Simulation summary

compound & symmetry & method & calculated electronic band gap [eV] \\
\hline
trigonal Ga₄AlBP₆ & P3m1, trigonal & MGGAC & 1.46 \\
MgIn2SnO6 & R3 & WC & 1.82 \\